Calculated properties

According to MS2, a sheet of ordered PtS0.5Se1.5 has an EA of 4.33 eV.

At the HSE12s level, Sn substituting for Sb in a sheet of BiSbSeTe2 (1 in 7) (remark: doubtful) shows an EA of 4.93 eV.

According to GGA-PBEsol, the (010) surface of In3Ga2As4Sb [Cm] (8.5 Å film) has an EA of 3.93 eV.

According to r²SCAN, a sheet of Hf4S4Te3Se has an EA of 4.83 eV.

At the MS0 level, a (001) film of NdTeCl (~8 Å thick) shows an EA of 5.28 eV.

According to HISS, NaO(010) [Immm] (9.7 Å thick) has an EA of 1.55 eV.

At the HSE level, InAl2N3(010) [Imm2] (14.6 Å thick) shows an EA of 3.81 eV.

According to r²SCAN, BaMnPtO6(11-20) [P312] (10.2 Å thick) has an EA of 5.67 eV.

According to sX-LDA, Ga2SSeTe(010) [Cc] (6.9 Å thick) has an EA of 4.48 eV.

According to r²SCAN, Cs2AgVS4(010) [Fddd] (10.5 Å thick) has an EA of 3.85 eV.

At the r²SCAN+D3(BJ) level, ZnSe(001) [P42/mnm] (12.0 Å thick) shows an EA of 3.56 eV. Experimentally, ZnSe (cubic, F-43m) has an electron affinity of 4.09 eV.

According to r²SCAN, a sheet of ZrSn2Se6 has an EA of 5.81 eV.

According to mTASK, the (101) surface of TlAlPo2 [I4/mcm] (10.7 Å film) has an EA of 2.86 eV.

At the HSE06+D3 level, a sheet of Pd2S3 [Pmmn] (1-layer) shows an EA of 4.24 eV.

At the r²SCAN level, Cr2Ag2SbS6(010) [C2/m] (10.7 Å thick) shows an EA of 4.63 eV.

According to DFT-LDA, Bi3AsS3(010) [P21/m] (10.3 Å thick) has an EA of 4.67 eV.

According to HSE, CdZrF6(001) [Fm-3m] (4.2 Å thick) has an EA of 4.07 eV.

According to HSE, a neutral missing Bi atom in a sheet of BiRhBr6 (simulation box of 32 atoms) has an EA of 6.14 eV.

According to r²SCAN, a (100) film of ordered Sc0.2In0.8N (roughly 7 Å in thickness, a {310} face of the cubic parent, outermost indium substituted with yttrium) has an EA of 2.81 eV.

At the DFT-LDA level, ordered CdS0.5Te0.5(11-20) [R3m] (8.7 Å thick) shows an EA of 4.48 eV.

At the rVV10 level, a sheet of MoSTe [Pmmn] (2 ML) shows an EA of 4.26 eV.

According to HSEsol, Cd5ZnTe6(10-10) [P31m] (20.4 Å thick) has an EA of 3.86 eV.

At the DFT-LDA level, KCl2(010) [C2/m] (10.8 Å thick) shows an EA of 3.77 eV.

According to GGA-PBEsol, a sheet of Hf3Zr2S9Te (remark: doubtful) has an EA of 5.15 eV.